DFT results

r2SCAN run on cubic HHf2Rh6 (Fm-3m, No. 225) finished: net spin moment = 0.00 μB/atom